Calculated properties

With r2SCAN+rVV10, we obtain for a surface Al atom (bonded to 5 O; 0.7 Å below the adsorbate-free surface's top heavy atom) beside reacted GaMe3 (split into CH3Ga (on O) and 2 × CH3 (on Al)) on bare α-Al2O3(0001) (coverage 0.73 per nm²) (remark: other products may be lower) a shortest bond length Al-O of 1.72 Å and a longest bond length Al-O of 2.12 Å.